First-principles data

RPBE gives AgRhMg₂Sb₂ (001) (P-42m) an adsorption energy of H by RPBE of 0.19 eV.
RPBE gives Bi₄GeSe₇ (0001) (P-3m1) an adsorption energy of H by RPBE of 0.83 eV.
RPBE gives the (0001) surface of RhTi3Se6 (R-3) an adsorption energy of H by RPBE of 0.06 eV.
RPBE gives PtRhSb₂ (10-10) (P-3m1) (slab: large) an adsorption energy of H by RPBE of -0.05 eV, an adsorption energy of S by RPBE of -0.01 eV and an adsorption energy of H less that of S by RPBE of -0.04 eV.
RPBE gives Pd5InAl2 (Pbam) an adsorption energy of H by RPBE of -0.37 eV.
RPBE gives Cd₃Pd₄Mn (001) (P2₁/m) an adsorption energy of H by RPBE of -0.01 eV.
RPBE gives CoFe₃As₈ (110) (P2/m) (slab: large) an adsorption energy of H by RPBE of -0.07 eV, an adsorption energy of Cl by RPBE of -0.37 eV and an adsorption energy of H less that of Cl by RPBE of 0.30 eV.
RPBE predicts that Sn₆Ir₂Ni (Immm) (slab: large) has an adsorption energy of H by RPBE of -0.10 eV, an adsorption energy of O by RPBE of 1.07 eV and an adsorption energy of H less that of O by RPBE of -1.17 eV.
RPBE gives Sn₃Au₂RhNa₃ (10-10) (P-62m) (slab: large) (remark: relaxed again to a volume 9% larger than its try's) an adsorption energy of H by RPBE of 0.03 eV, an adsorption energy of CH3 by RPBE of 0.90 eV and an adsorption energy of H less that of CH3 by RPBE of -0.87 eV.
RPBE predicts that Ru₈H (001) (P-1) has an adsorption energy of H by RPBE of -0.22 eV.
RPBE predicts that A15 SnMo₃ (100) (Pm-3n) (slab: large) has an adsorption energy of H by RPBE of -0.73 eV, an adsorption energy of N by RPBE of -1.19 eV and an adsorption energy of H less that of N by RPBE of 0.45 eV.
RPBE predicts that Ni₂TaTe₂ (001) (Pnma) has an adsorption energy of H by RPBE of 0.36 eV, an adsorption energy of S by RPBE of 1.65 eV and an adsorption energy of H less that of S by RPBE of -1.29 eV.
RPBE predicts that Ni₃Ge₂ (001) (Pnma) has an adsorption energy of H by RPBE of -0.53 eV, an adsorption energy of S by RPBE of -1.05 eV and an adsorption energy of H less that of S by RPBE of 0.52 eV.
RPBE predicts that Hg₃Os₄Zr₃Hf₃ (0001) (R3m) has an adsorption energy of H by RPBE of -0.65 eV.
RPBE gives the (111) surface of Co21Al2B6 (Fm-3m) an adsorption energy of H by RPBE of -0.56 eV.
RPBE gives Mn₆Ge (001) (C2/m) (remark: relaxed again to a volume 10% smaller than its try's) an adsorption energy of H by RPBE of -0.33 eV, an adsorption energy of N by RPBE of -1.51 eV and an adsorption energy of H less that of N by RPBE of 1.18 eV.